According to AM05, the (100) face of tetragonal Cs5Sr2Sb3 (I4/mmm, tetragonal) (11.7 Å thin film) has a surface energy of 0.29 J/m2. At the DFT (LDA) level, the (010) face of orthorhombic Ga2AlPAs2 (Imm2, orthorhombic) (11.9 Å thin film) (remark: doubtful: it includes the strain energy of another functional's geometry) shows a surface energy of 0.82 J/m2. At the DFT (LDA) level, the (001) face of monoclinic Ni3Sn4 (C2/m, monoclinic) (15.3 Å thin film) (remark: doubtful: it includes the strain energy of another functional's geometry) shows a surface energy of 1.14 J/m2. At the DFT-PBEsol level, the (100) face of tetragonal CaNiZnP2 (I-4m2, tetragonal) (7.7 Å thin film) shows a surface energy of 0.96 J/m2. According to DFT-PBEsol, the (100) face of monoclinic PdNiSi2 (P2_1, monoclinic) (4.5 Å thin film) has a surface energy of 1.00 J/m2. At the DFT-PBEsol level, the (11-20) face of rhombohedral Cd4S3Te (R-3m, rhombohedral) (7.8 Å thin film) shows a surface energy of 0.52 J/m2. According to DFT-r2SCAN, the (10-10) surface of LaY (P63/mmc) (6.4 Å film) (remark: doubtful: it includes the strain energy of another functional's geometry) has a surface energy of 0.87 J/m2. At the DFT-PBE level, the (11-20) face of trigonal In2PSb (P3m1, trigonal) (8.7 Å thin film) (remark: doubtful: it includes the strain energy of another functional's geometry) shows a surface energy of 0.27 J/m2. According to DFT-PBE, the (11-20) face of hexagonal VMoN2 (P6_3/mmc, hexagonal) (6.9 Å thin film) (remark: doubtful: it includes the strain energy of another functional's geometry) has a surface energy of 2.60 J/m2. At the DFT-PBEsol level, the (010) face of orthorhombic Ta2O5 (Cmmm, orthorhombic) (19.7 Å thin film) (remark: doubtful: it includes the strain energy of another functional's geometry) shows a surface energy of 0.84 J/m2. According to DFT-PBE, the (11-20) surface of gray As (R-3m) (5.7 Å film) has a surface energy of 0.54 J/m2. According to PET-OMAD-S (machine-learned potential), the (10-10) face of hexagonal Mg5In (P-62m, hexagonal) (14.4 Å thin film) has a surface energy of 0.73 J/m2. At the PET-OMAD-S (machine-learned potential) level, the (110) surface of YScN2 (P4/mmm) (4.7 Å film) shows a surface energy of 1.04 J/m2. At the SevenNet-l3i5 (machine-learned potential) level, the (110) surface of VAu4 (I4/m) (4.6 Å film) shows a surface energy of 0.83 J/m2. According to PBEsol+U, the (001) face of rock salt NiO (6.1 Å thin film) (remark: doubtful: it includes the strain energy of another functional's geometry) has a surface energy of 0.39 J/m2. According to PBE+D4, the (11-20) face of EuGe2-type CaSi2 (15.5 Å thin film) (remark: doubtful: it includes the strain energy of another functional's geometry) has a surface energy of 0.90 J/m2. At the DFT (LDA) level, the (010) face of monoclinic CdHg2Zn2Te5 (Cm, monoclinic) (8.8 Å thin film) shows a surface energy of 0.32 J/m2. At the DFT-PBEsol level, the (11-20) face of rhombohedral GaAlNAs (R3m, rhombohedral) (3.5 Å thin film) (remark: doubtful: it includes the strain energy of another functional's geometry) shows a surface energy of 0.35 J/m2. At the DFT-PBE level, the (0001) face of alpha-Ga2O3 (R-3c, rhombohedral) (4.5 Å thin film) shows a surface energy of 0.96 J/m2. According to PET-OMAD-S (machine-learned potential), the (111) face of cubic NbIr3 (Pm-3m, cubic) (4.5 Å thin film) has a surface energy of 2.51 J/m2. According to DFT-PBE, the (11-20) surface of Ge2TeSe (R3m) (8.1 Å film) (remark: doubtful: it includes the strain energy of another functional's geometry) has a surface energy of 0.19 J/m2. At the MACE-MPA-0 (machine-learned potential) level, the (100) face of monoclinic MgTiO3 (C2/m, monoclinic) (19.0 Å thin film) shows a surface energy of 0.23 J/m2. According to revPBE, the (110) face of tetragonal CrB (6.1 Å thin film) (remark: doubtful) has a surface energy of 2.89 J/m2. At the PET-OMAD-S (machine-learned potential) level, the (11-20) face of rhombohedral MgCd3S2Te2 (R3m, rhombohedral) (8.7 Å thin film) shows a surface energy of 0.27 J/m2.